DFT results

| compound | symmetry | case | functional | remark | result |
|---|---|---|---|---|---|
| SrCaO4 | C2 | +3% biaxial strain in the (001) plane, other dimensions held | DFT (PBEsol) | - | minimum optical phonon frequency ω_min at the Γ point (imaginary modes negative) 123.3 1/cm |
| SrCu2O2 | No. 141 | - | DFT (PBEsol) | - | minimum optical phonon frequency ω_min at the Γ point (imaginary modes negative) 51.52 1/cm; orientationally averaged electronic relative permittivity ε_r,∞ 6.271; long-wavelength index of refraction (isotropic average) 2.504; birefringence (n_e − n_o) -0.090 |
| Mo3S4SeTe | No. 8 | at 2 GPa | r²SCAN+D3(BJ) | - | maximum distance from Mo to its first-shell neighbors 2.703 Å; ΔV/V_0 -4.090 % |
| GeHfN2O | No. 8 | - | DFT (r2SCAN) | - | average electron effective mass 0.43 m₀ |
| ordered AlP0.4As0.6 | No. 119 | -1% biaxial strain in the (110) plane | DFT (r2SCAN) | - | lattice parameter a 3.959 Å; c-axis length 27.68 Å; density ρ 3.228 g/cm³; mean NN distance 2.410 Å; shortest bond length from Al to its first coordination sphere 2.382 Å; maximum distance from Al to its first-shell neighbors 2.438 Å |
| Pd4SO3 | No. 121 | - | DFT (PBEsol) | - | bulk modulus B 158 GPa |
| Mn2FePb | No. 123 | - | DFT (r2SCAN) | doubtful | formation energy 0.24 eV per atom |
| HfThCl8 | No. 119 | +0.5% biaxial strain in the (110) plane | DFT (PBEsol) | - | minimum optical phonon frequency ω_min at the Γ point (imaginary modes negative) 32.25 1/cm; orientationally averaged electronic relative permittivity ε_r,∞ 4.217; long-wavelength index of refraction (isotropic average) 2.054 |